Calculated properties

[r²SCAN+U] CaMnO2 (calcium manganese oxide) (Fd-3m): calculated least direct gap = 3.35 eV
[r²SCAN+U] Li10Fe9O19 (lithium iron oxide) (P-1): calculated least direct gap = 0.62 eV